Relaxed structures from a DFT study of Zn on Al's site near the interface of amorphous Al2O3 on amorphous InGaZnO4

They can include metastable forms and reference structures, such as a clean host or a free molecule. Learned potentials proposed many of the starting structures, and made any amorphous part.

A periodic cell (Al51Ga20In20O158Zn21, net moment 1 μB), relaxed in r2SCAN:
270
Lattice="11 0 0 0 11 0 0 0 25.6374" pbc="T T T"
O 7.575 9.473 0.246
Ga 8.328 3.805 0.307
O 0.281 9.94 0.257
In 2.584 3.902 0.518
O 5.675 7.179 0.647
Zn 6.957 0.261 0.678
Zn 3.557 0.519 0.682
Ga 5.694 5.29 1.089
O 9.007 5.366 1.108
In 3.552 7.473 1.105
In 9.422 9.1 1.074
O 5.852 3.218 1.177
In 10.991 6.159 1.196
O 1.392 7.771 1.174
O 3.85 5.351 1.382
O 9.061 2.685 1.606
Zn 10.964 2.905 1.641
O 3.348 9.809 1.61
O 3.135 2.168 1.673
O 0.42 0.972 1.785
Zn 1.469 9.68 1.868
O 0.904 4.469 2.223
O 5.833 0.276 2.355
O 8.801 10.61 2.48
Ga 5.783 2.109 2.574
O 9.653 7.562 2.56
O 6.411 5.561 2.871
Zn 8.465 5.827 2.962
Ga 10.369 0.308 3.122
O 4.299 7.692 3.105
Ga 2.848 2.013 3.46
Zn 8.836 2.889 3.508
O 0.406 9.74 3.532
In 4.282 9.873 3.494
O 1.054 6.721 3.732
O 7.15 2.091 3.83
O 4.598 2.687 3.906
Zn 4.978 4.697 3.958
Ga 1.333 4.873 3.997
Ga 10.742 7.993 3.997
In 7.376 10.922 4.136
O 2.926 0.355 4.193
O 9.35 4.554 4.271
Zn 2.878 7.118 4.296
In 6.037 7.318 4.302
O 1.646 3.003 4.388
O 10.092 1.482 4.509
O 6.031 9.384 4.476
O 3.203 5.189 4.588
O 7.933 6.903 5.017
O 2.961 8.831 5.15
Zn 1.614 10.192 5.06
Ga 5.726 2.43 5.503
O 6.167 4.244 5.532
O 8.768 10.061 5.486
Zn 0.121 2.946 5.67
O 10.657 8.127 5.802
O 0.843 4.9 5.919
O 6.597 0.899 5.955
In 8.27 4.994 5.97
O 5.061 6.828 6.136
In 2.794 4.041 6.394
In 9.762 0.544 6.5
O 4.153 2.333 6.601
In 8.661 8.241 6.605
O 0.818 10.749 6.744
Zn 0.278 6.526 6.754
In 3.878 8.289 6.953
Zn 2.747 0.928 7.101
O 9.727 2.625 7.05
O 1.499 2.515 7.186
O 4.141 10.394 7.325
Zn 5.644 5.383 7.363
O 9.393 6.3 7.404
O 1.737 7.671 7.623
In 6.342 10.823 7.676
O 7.421 4.42 7.799
O 7.029 8.815 7.805
Ga 0.8 9.282 7.893
O 3.994 4.513 8.052
O 8.426 0.408 8.156
In 8.08 2.549 8.52
Ga 4.405 2.708 8.56
O 10.105 9.042 8.63
O 6.069 1.873 8.655
In 0.238 3.044 8.797
Zn 8.519 5.511 9.033
O 3.321 1.165 9.127
O 4.186 8.319 9.063
Ga 3.862 10.214 9.234
O 5.929 6.108 9.257
O 1.939 9.758 9.347
O 10.929 1.123 9.563
Zn 2.239 7.599 9.585
O 9.431 3.81 9.653
In 6.301 8.142 9.657
O 5.685 10.384 9.829
O 1.689 3.891 10.005
In 9.344 10.921 10.003
Zn 1.633 0.516 10.106
Ga 9.977 7.894 10.137
O 8.307 7.063 10.234
Ga 4.678 5.278 10.302
O 4.537 3.411 10.386
O 0.478 6.916 10.384
Zn 6.101 1.269 10.557
O 8.053 1.505 10.592
O 3.192 6.395 10.756
Ga 2.878 2.996 11.186
O 9.744 9.358 11.307
In 1.206 5.317 11.592
O 2.179 1.389 11.695
In 9.197 2.845 11.709
O 3.397 9.353 11.801
O 5.433 5.916 11.995
Zn 7.52 6.267 11.96
Ga 4.227 7.496 11.956
O 5.906 8.469 11.957
O 5.21 1.214 12.236
O 10.964 3.664 12.254
O 8.127 4.528 12.391
Zn 5.023 10.315 12.356
O 2.831 4.219 12.536
O 10.115 1.056 12.753
Ga 0.937 1.265 13.027
Ga 9.802 8.931 13.105
O 8.315 7.729 13.229
Ga 2.303 9.121 13.298
Zn 4.357 4.884 13.405
O 0.559 8.279 13.401
O 3.265 7.358 13.494
O 0.599 5.607 13.64
Ga 5.928 2.028 13.678
O 7.783 2.175 13.762
Ga 6.701 8.431 13.756
O 1.544 10.751 13.891
O 5.874 3.835 14.007
Al 0.066 3.988 14.036
Al 7.754 4.046 14.043
O 6.267 10.186 14.052
O 0.983 2.505 14.341
Al 0.672 6.989 14.631
O 9.499 9.927 14.601
In 9.313 1.059 14.768
O 9.447 3.801 14.834
O 7.479 5.565 15.032
O 3.141 9.242 15.088
O 5.753 7.6 15.212
O 4.133 5.7 15.326
Al 3.661 7.515 15.309
O 5.32 1.441 15.366
O 10.233 7.241 15.602
Al 1.97 10.447 15.624
O 1.992 6.787 15.738
Al 6.196 10.924 15.656
O 3.08 3.407 15.823
Al 5.832 5.687 15.804
Al 8.668 6.493 16.005
Al 1.425 2.525 16.078
O 0.675 4.268 16.104
Al 2.467 5.059 16.075
Al 9.852 8.976 16.071
O 7.835 0.318 16.209
O 2.266 1.001 16.303
Al 4.602 2.754 16.397
O 8.205 8.232 16.36
O 0.498 9.668 16.357
O 10.544 1.869 16.485
Al 9.837 3.573 16.645
O 5.746 4.097 16.753
O 5.554 9.745 16.788
Al 6.526 8.207 16.924
O 8.086 2.821 17.232
O 8.948 5.161 17.182
O 3.984 7.667 17.29
O 6.647 6.378 17.36
Al 7.272 4.331 17.599
O 2.761 10.173 17.701
Al 7.905 1.157 17.763
Al 4.217 9.312 17.849
O 4.313 1.941 17.923
O 2.542 5.219 17.852
O 1.553 2.585 18.049
Al 2.653 1.062 18.14
Al 1.019 9.593 18.062
Al 2.763 6.881 18.335
O 10.326 3.523 18.497
O 1.399 7.956 18.547
O 10.198 9.097 18.535
O 6.496 0.535 18.636
Al 10.89 1.783 18.6
Al 1.172 4.308 18.618
O 9.328 0.808 18.742
O 6.751 8.489 18.71
O 0.883 0.205 18.81
O 0.129 5.764 18.869
Al 9.457 5.072 19.095
Al 7.191 6.773 19.146
O 7.478 4.764 19.303
O 8.954 6.852 19.337
Al 10.733 7.463 19.255
Al 5.142 1.53 19.466
O 4.559 9.347 19.638
Al 9.487 10.303 19.652
Al 6.388 9.966 19.791
O 3.337 0.925 19.891
O 3.459 6.741 19.96
O 1.866 4.242 20.336
O 0.435 1.913 20.404
O 5.956 6.385 20.366
O 6.025 2.808 20.451
O 8.001 10.165 20.508
Al 0.984 0.208 20.699
Al 6.183 4.62 20.813
Al 4.846 7.762 20.767
O 2.091 9.776 20.849
O 5.57 0.359 20.863
O 9.67 4.872 20.89
Al 3.773 10.514 20.94
O 0.144 7.523 20.98
Al 2.948 5.463 21.06
O 10.461 10.368 21.078
Al 1.238 3.003 21.456
O 6.203 8.78 21.46
O 4.382 4.565 21.629
Al 6.617 1.659 21.835
Al 0.038 5.875 21.802
Al 1.691 8.21 21.792
O 3.606 8.224 22.035
Al 7.588 9.626 22.145
O 8.299 2.316 22.249
O 1.804 6.248 22.167
O 7.241 4.844 22.311
O 0.094 3.955 22.416
O 1.008 0.513 22.505
Al 8.96 4.168 22.451
O 2.608 2.561 22.563
O 3.859 10.986 22.746
Al 4.138 3.396 22.941
Al 10.622 10.283 22.88
O 6.952 0.094 22.994
O 9.066 9.119 23.006
O 5.607 2.412 23.119
O 9.783 6.019 23.064
Al 2.458 0.903 23.315
O 0.783 8.89 23.283
O 5.05 6.421 23.578
Al 6.613 5.755 23.716
Al 4.151 7.88 23.662
Al 5.33 10.826 23.746
Al 9.275 7.512 23.793
Al 8.734 1.769 23.91
O 10.04 0.577 24.205
O 9.22 3.554 24.237
O 7.582 7.184 24.208
Zn 0.168 4.09 24.338
O 5.353 9.118 24.252
O 4.085 3.478 24.704
O 2.831 8.034 24.784
O 2.157 0.511 24.961
Al 5.724 2.627 25.031
Al 1.055 8.416 25.035
O 6.708 4.629 25.124
O 5.181 0.804 25.227
O 7.487 1.906 25.186
O 10.283 7.687 25.242
Al 6.55 8.228 25.222
O 1.209 5.313 25.293
Al 0.472 0.777 25.539
O 0.708 2.604 25.458

A periodic cell (Al51Ga20In20O158Zn21, charge +1), relaxed in r2SCAN:
270
Lattice="11 0 0 0 11 0 0 0 25.6374" pbc="T T T"
O 7.574 9.467 0.247
Ga 8.331 3.811 0.287
O 0.291 9.94 0.26
In 2.605 3.904 0.525
Zn 6.947 0.247 0.681
Zn 3.554 0.524 0.683
O 5.692 7.176 0.664
Ga 5.701 5.287 1.091
O 9.023 5.357 1.121
In 3.571 7.481 1.107
In 9.422 9.107 1.069
O 5.841 3.216 1.179
In 0.002 6.174 1.228
O 1.408 7.774 1.182
O 3.858 5.354 1.398
O 9.065 2.718 1.617
Zn 10.973 2.916 1.643
O 3.352 9.818 1.619
O 3.125 2.166 1.684
O 0.401 0.985 1.768
Zn 1.473 9.678 1.869
O 0.906 4.473 2.238
O 5.84 0.284 2.375
O 8.796 10.623 2.476
Ga 5.788 2.118 2.581
O 9.649 7.571 2.565
O 6.412 5.556 2.885
Zn 8.461 5.834 2.963
Ga 10.365 0.315 3.118
O 4.301 7.696 3.113
Ga 2.851 2.021 3.474
Zn 8.839 2.892 3.52
O 0.404 9.751 3.531
In 4.282 9.88 3.505
O 1.04 6.725 3.737
O 7.147 2.112 3.846
O 4.599 2.703 3.913
Zn 4.964 4.71 3.955
Ga 1.327 4.878 4.013
Ga 10.733 8.006 4.004
In 7.369 10.926 4.135
O 2.933 0.366 4.212
O 9.354 4.562 4.266
Zn 2.866 7.128 4.287
In 6.038 7.323 4.309
O 1.65 3.01 4.405
O 10.096 1.492 4.505
O 6.028 9.387 4.493
O 3.197 5.202 4.605
O 7.933 6.906 5.027
Zn 1.612 10.202 5.061
O 2.953 8.834 5.15
Ga 5.719 2.434 5.508
O 8.767 10.068 5.479
O 6.155 4.258 5.558
Zn 0.13 2.944 5.683
O 10.651 8.136 5.811
O 0.838 4.907 5.933
O 6.584 0.902 5.954
In 8.294 5.002 5.972
O 5.06 6.83 6.147
In 2.791 4.059 6.413
In 9.756 0.553 6.494
O 4.147 2.35 6.613
In 8.655 8.253 6.609
O 0.814 10.762 6.744
Zn 0.279 6.537 6.76
O 9.719 2.639 7.049
In 3.87 8.291 6.953
Zn 2.739 0.933 7.103
O 1.499 2.53 7.204
Zn 5.657 5.379 7.348
O 4.132 10.394 7.33
O 9.393 6.303 7.412
O 1.733 7.681 7.623
In 6.333 10.823 7.672
O 7.426 4.429 7.797
O 7.023 8.816 7.807
Ga 0.791 9.291 7.887
O 8.42 0.412 8.148
O 4.004 4.525 8.079
In 8.075 2.545 8.526
Ga 4.398 2.7 8.57
O 10.095 9.049 8.626
O 6.066 1.877 8.661
In 0.224 3.054 8.805
Zn 8.519 5.514 9.038
O 3.312 1.162 9.127
O 4.176 8.315 9.07
O 5.923 6.111 9.235
Ga 3.853 10.215 9.24
O 1.928 9.76 9.349
O 10.919 1.132 9.565
Zn 2.226 7.617 9.588
O 9.414 3.813 9.662
In 6.299 8.151 9.66
O 5.68 10.381 9.821
O 1.666 3.904 10.024
In 9.341 10.916 9.993
Zn 1.622 0.52 10.104
Ga 9.966 7.903 10.137
Ga 4.64 5.273 10.244
O 8.298 7.065 10.231
O 4.516 3.408 10.392
O 0.467 6.924 10.372
Zn 6.098 1.253 10.559
O 8.049 1.497 10.59
O 3.173 6.393 10.745
Ga 2.861 3.003 11.191
O 9.739 9.363 11.307
In 1.184 5.342 11.597
O 2.165 1.398 11.693
In 9.182 2.82 11.73
O 3.396 9.349 11.793
Ga 4.224 7.495 11.939
O 5.906 8.453 11.95
O 5.423 5.894 11.954
Zn 7.518 6.277 11.964
O 5.202 1.209 12.231
O 10.933 3.693 12.27
O 8.136 4.541 12.39
Zn 5.011 10.31 12.376
O 2.825 4.24 12.541
O 10.118 1.056 12.756
Ga 0.939 1.244 13.038
Ga 9.802 8.937 13.109
O 8.313 7.736 13.219
Ga 2.303 9.111 13.296
Zn 4.367 4.901 13.391
O 0.557 8.279 13.399
O 3.274 7.342 13.479
O 0.58 5.623 13.632
Ga 5.93 2.03 13.664
O 7.787 2.182 13.737
Ga 6.704 8.434 13.761
O 1.556 10.742 13.893
O 5.882 3.845 13.974
Al 7.761 4.056 14.048
O 6.261 10.188 14.045
Al 0.073 4.004 14.075
O 1.005 2.514 14.317
Al 0.661 6.996 14.641
O 9.499 9.929 14.605
In 9.307 1.058 14.774
O 9.439 3.792 14.835
O 7.48 5.576 15.025
O 3.151 9.234 15.071
O 5.748 7.604 15.207
O 4.14 5.695 15.314
Al 3.669 7.51 15.302
O 5.325 1.453 15.353
O 10.228 7.243 15.618
Al 1.988 10.439 15.63
O 1.997 6.784 15.725
Al 6.189 10.928 15.652
O 3.084 3.408 15.818
Al 5.837 5.696 15.807
Al 8.658 6.499 16.026
Al 1.429 2.523 16.067
O 0.675 4.271 16.05
Al 2.468 5.057 16.067
Al 9.851 8.982 16.085
O 7.828 0.321 16.204
O 2.275 1.003 16.292
O 0.507 9.664 16.345
Al 4.603 2.756 16.397
O 8.196 8.245 16.351
O 10.549 1.872 16.462
Al 9.826 3.567 16.651
O 5.756 4.096 16.738
O 5.546 9.749 16.782
Al 6.524 8.217 16.923
O 8.087 2.812 17.233
O 8.944 5.151 17.18
O 3.982 7.661 17.285
O 6.653 6.386 17.352
Al 7.277 4.324 17.601
O 2.763 10.167 17.68
Al 7.903 1.151 17.765
O 2.524 5.215 17.844
O 4.317 1.942 17.921
Al 4.217 9.306 17.852
O 1.552 2.585 18.038
Al 2.655 1.061 18.133
Al 1.02 9.591 18.052
Al 2.757 6.876 18.33
O 10.333 3.522 18.488
O 1.392 7.953 18.538
O 10.195 9.107 18.509
O 6.496 0.53 18.639
Al 10.896 1.782 18.609
Al 1.172 4.297 18.639
O 9.333 0.806 18.736
O 6.74 8.493 18.707
O 0.893 0.203 18.803
O 0.135 5.758 18.891
Al 9.448 5.071 19.129
Al 7.193 6.779 19.14
Al 10.719 7.463 19.235
O 7.472 4.765 19.301
O 8.954 6.867 19.281
Al 5.143 1.529 19.468
O 4.554 9.343 19.64
Al 9.487 10.3 19.646
Al 6.387 9.964 19.795
O 3.339 0.917 19.884
O 3.461 6.729 19.95
O 1.869 4.224 20.346
O 0.442 1.904 20.402
O 5.965 6.386 20.369
O 6.026 2.804 20.456
O 8.005 10.159 20.508
Al 0.993 0.198 20.693
Al 6.196 4.62 20.815
Al 4.846 7.757 20.762
O 5.57 0.356 20.866
O 9.668 4.863 20.89
O 2.099 9.765 20.852
Al 3.777 10.513 20.938
O 0.135 7.514 20.968
Al 2.952 5.452 21.054
O 10.47 10.352 21.067
Al 1.238 2.985 21.474
O 6.2 8.781 21.462
O 4.388 4.569 21.638
Al 6.619 1.652 21.837
Al 0.018 5.834 21.771
Al 1.69 8.197 21.79
O 3.604 8.19 22.038
O 1.786 6.239 22.141
Al 7.592 9.618 22.145
O 8.306 2.293 22.248
O 7.254 4.826 22.314
Al 8.983 4.127 22.414
O 1.011 0.503 22.503
O 0.112 3.906 22.457
O 2.63 2.541 22.557
O 3.862 10.965 22.75
Al 4.148 3.389 22.94
Al 10.627 10.274 22.873
O 6.957 0.085 23
O 9.075 9.114 23.007
O 5.615 2.403 23.128
O 9.83 6.009 23.091
Al 2.465 0.892 23.309
O 0.785 8.879 23.284
O 5.07 6.414 23.608
Al 6.636 5.743 23.712
Al 4.16 7.868 23.663
Al 5.335 10.813 23.748
Al 9.298 7.506 23.794
Al 8.734 1.762 23.913
O 10.048 0.576 24.211
O 9.221 3.543 24.238
O 7.603 7.174 24.209
Zn 0.171 4.124 24.336
O 5.358 9.107 24.257
O 4.091 3.475 24.707
O 2.838 8.024 24.788
O 2.154 0.531 24.963
Al 5.725 2.615 25.034
Al 1.062 8.414 25.037
O 6.719 4.63 25.135
O 5.182 0.793 25.233
O 7.492 1.899 25.202
Al 6.56 8.213 25.217
O 1.211 5.315 25.321
O 10.293 7.686 25.257
Al 0.465 0.779 25.526
O 0.719 2.633 25.466

A periodic cell (Al51Ga20In20O158Zn21, charge -1), relaxed in r2SCAN:
270
Lattice="11 0 0 0 11 0 0 0 25.6374" pbc="T T T"
Ga 8.351 3.805 0.289
O 7.571 9.459 0.261
O 0.284 9.935 0.257
In 2.588 3.893 0.515
Zn 6.96 0.255 0.66
Zn 3.56 0.516 0.678
O 5.68 7.172 0.662
Ga 5.706 5.281 1.087
O 9.014 5.361 1.112
In 3.55 7.452 1.103
In 9.427 9.087 1.072
O 5.856 3.207 1.177
In 0.008 6.138 1.193
O 1.396 7.773 1.189
O 3.865 5.331 1.409
O 9.061 2.677 1.604
O 3.353 9.812 1.618
O 3.151 2.161 1.682
Zn 10.969 2.892 1.65
O 0.438 0.952 1.806
Zn 1.471 9.684 1.866
O 0.883 4.457 2.272
O 5.85 0.268 2.361
O 8.813 10.593 2.496
Ga 5.789 2.1 2.572
O 9.656 7.555 2.573
O 6.421 5.555 2.878
Zn 8.477 5.818 2.958
Ga 10.378 0.297 3.133
O 4.302 7.689 3.107
Ga 2.855 2.006 3.465
Zn 8.84 2.887 3.5
O 0.417 9.732 3.547
In 4.291 9.869 3.491
O 7.153 2.089 3.836
O 1.062 6.722 3.763
O 4.607 2.682 3.91
Zn 4.974 4.692 3.945
Ga 1.333 4.87 4.019
Ga 10.746 7.99 4.005
In 7.382 10.916 4.135
O 2.945 0.353 4.213
O 9.345 4.546 4.281
Zn 2.885 7.118 4.299
In 6.042 7.31 4.299
O 1.679 2.995 4.428
O 10.099 1.477 4.52
O 6.036 9.378 4.483
O 3.209 5.19 4.601
O 7.932 6.902 5.033
Zn 1.626 10.189 5.065
O 2.972 8.828 5.16
Ga 5.737 2.427 5.501
O 6.164 4.245 5.536
O 8.765 10.059 5.499
Zn 0.127 2.933 5.677
O 10.655 8.125 5.813
O 0.842 4.889 5.936
O 6.61 0.899 5.963
In 8.266 4.991 5.975
O 5.071 6.828 6.141
In 2.8 4.023 6.391
In 9.764 0.539 6.509
O 4.166 2.324 6.608
In 8.661 8.236 6.613
O 0.822 10.743 6.748
Zn 0.278 6.521 6.757
In 3.887 8.284 6.957
Zn 2.757 0.921 7.1
O 9.734 2.619 7.062
O 1.507 2.505 7.202
O 4.151 10.39 7.33
Zn 5.644 5.375 7.361
O 9.393 6.295 7.413
O 1.74 7.665 7.628
In 6.35 10.822 7.682
O 7.423 4.413 7.805
O 7.033 8.812 7.815
Ga 0.801 9.275 7.895
O 3.995 4.506 8.055
O 8.432 0.404 8.171
In 8.085 2.545 8.531
Ga 4.409 2.704 8.567
O 10.11 9.041 8.642
O 6.073 1.872 8.668
In 0.24 3.045 8.804
Zn 8.519 5.508 9.041
O 3.328 1.158 9.128
O 4.191 8.315 9.067
Ga 3.868 10.209 9.238
O 5.933 6.106 9.255
O 1.944 9.755 9.348
O 10.934 1.122 9.568
Zn 2.24 7.593 9.589
O 9.435 3.81 9.662
In 6.305 8.139 9.666
O 5.69 10.382 9.83
O 1.682 3.902 10.014
In 9.352 10.925 10.024
Zn 1.641 0.516 10.103
O 8.309 7.064 10.24
Ga 9.978 7.897 10.152
Ga 4.68 5.278 10.301
O 4.529 3.413 10.393
O 0.478 6.917 10.393
Zn 6.104 1.26 10.567
O 8.055 1.508 10.6
O 3.195 6.393 10.755
Ga 2.869 3.008 11.197
O 9.751 9.36 11.322
In 1.189 5.319 11.61
O 2.18 1.394 11.692
In 9.2 2.843 11.725
O 3.393 9.349 11.803
O 5.437 5.915 11.992
Zn 7.526 6.273 11.976
Ga 4.23 7.495 11.955
O 5.905 8.471 11.957
O 5.204 1.212 12.239
O 10.973 3.65 12.272
O 8.132 4.531 12.389
Zn 5.01 10.314 12.375
O 2.823 4.231 12.548
O 10.112 1.038 12.745
Ga 0.933 1.257 13.021
Ga 9.802 8.944 13.129
O 8.313 7.746 13.223
Ga 2.296 9.105 13.301
Zn 4.357 4.892 13.409
O 0.55 8.274 13.42
O 3.265 7.346 13.487
O 0.547 5.619 13.639
Ga 5.928 2.031 13.678
O 7.781 2.171 13.747
Ga 6.701 8.435 13.764
O 1.551 10.745 13.881
O 5.878 3.839 13.999
Al 7.759 4.051 14.044
Al 0.074 3.983 14.067
O 6.264 10.191 14.051
O 0.991 2.487 14.336
O 9.507 9.932 14.629
Al 0.639 6.985 14.657
In 9.314 1.064 14.775
O 9.439 3.768 14.832
O 7.483 5.58 15.015
O 3.142 9.235 15.079
O 5.738 7.604 15.2
O 4.136 5.695 15.325
Al 3.659 7.509 15.307
O 5.321 1.445 15.366
O 10.216 7.245 15.648
Al 1.976 10.445 15.618
O 1.988 6.777 15.724
Al 6.192 10.927 15.659
O 3.084 3.401 15.819
Al 5.839 5.684 15.797
O 0.677 4.263 16.049
Al 1.425 2.515 16.076
Al 2.465 5.051 16.069
Al 8.637 6.502 16.054
Al 9.847 8.987 16.124
O 7.83 0.311 16.212
O 2.277 0.997 16.299
O 8.179 8.258 16.344
O 0.514 9.668 16.348
Al 4.603 2.754 16.404
O 10.545 1.861 16.472
Al 9.824 3.559 16.655
O 5.755 4.095 16.746
O 5.534 9.749 16.777
Al 6.509 8.216 16.918
O 8.078 2.795 17.236
O 8.928 5.128 17.169
O 6.656 6.39 17.332
O 3.972 7.662 17.284
Al 7.278 4.308 17.606
O 2.765 10.171 17.701
Al 7.901 1.14 17.773
O 2.53 5.211 17.84
O 4.315 1.942 17.929
Al 4.215 9.303 17.859
O 1.552 2.583 18.04
Al 2.654 1.058 18.143
Al 1.025 9.595 18.057
Al 2.747 6.873 18.331
O 10.33 3.517 18.48
O 1.388 7.956 18.537
O 10.188 9.114 18.482
O 6.49 0.521 18.639
Al 10.893 1.787 18.624
Al 1.164 4.305 18.635
O 9.329 0.807 18.748
O 6.716 8.49 18.7
O 0.886 0.206 18.811
O 0.13 5.757 18.85
Al 7.195 6.776 19.13
Al 9.452 5.075 19.151
O 8.943 6.87 19.22
Al 10.704 7.449 19.228
O 7.452 4.763 19.297
Al 5.139 1.521 19.477
O 4.549 9.34 19.645
Al 9.49 10.293 19.644
Al 6.381 9.956 19.799
O 3.341 0.907 19.889
O 3.465 6.731 19.943
O 1.888 4.225 20.327
O 0.451 1.911 20.416
O 5.964 6.388 20.362
O 6.021 2.8 20.456
O 8.004 10.142 20.499
Al 0.986 0.202 20.705
Al 6.194 4.62 20.811
Al 4.845 7.753 20.762
O 2.082 9.76 20.846
O 5.572 0.35 20.867
O 9.671 4.828 20.874
Al 3.764 10.493 20.944
O 0.109 7.511 20.957
Al 2.946 5.46 21.054
O 10.459 10.363 21.072
Al 1.243 3.014 21.478
O 6.202 8.775 21.458
O 4.384 4.571 21.637
Al 6.627 1.652 21.839
Al 0.008 5.81 21.763
Al 1.659 8.175 21.774
O 3.607 8.21 22.029
O 1.792 6.262 22.128
Al 7.593 9.613 22.141
O 8.305 2.293 22.244
O 7.235 4.828 22.316
Al 8.992 4.184 22.405
O 1.011 0.489 22.512
O 2.643 2.523 22.544
O 0.198 3.972 22.48
O 3.86 10.958 22.748
Al 4.147 3.384 22.936
Al 10.623 10.27 22.881
O 6.951 0.074 22.992
O 9.068 9.112 23.01
O 5.613 2.397 23.122
O 9.787 6.008 23.065
Al 2.464 0.887 23.311
O 0.775 8.87 23.282
O 5.061 6.422 23.602
Al 6.625 5.745 23.713
Al 4.149 7.875 23.657
Al 5.334 10.813 23.743
Al 9.29 7.494 23.785
Al 8.755 1.781 23.904
O 10.048 0.574 24.211
O 9.228 3.551 24.229
O 7.591 7.177 24.213
O 5.354 9.108 24.258
Zn 0.198 4.096 24.358
O 4.096 3.472 24.703
O 2.836 8.033 24.791
O 2.164 0.502 24.961
Al 5.735 2.62 25.026
Al 1.056 8.403 25.034
O 6.716 4.624 25.131
O 5.187 0.793 25.227
O 7.495 1.895 25.18
O 10.284 7.68 25.25
Al 6.55 8.213 25.222
O 1.249 5.327 25.332
Al 0.481 0.778 25.543
O 0.726 2.595 25.489
